Calculated properties

According to DFT-r2SCAN, a N_i center in zinc-blende Ge0.5Si0.5 (ordered model, charge +1) (remark: rough, as its electronic state depends on the k-points) has a smallest eigenvalue of the on-site force-constant matrix of N of 2.8 eV/Å², a N self-force constant in the principal direction of intermediate stiffness of 22.3 eV/Å² and a maximum principal value of the onsite force-constant tensor Φ_ii of the nitrogen atom of 31.3 eV/Å².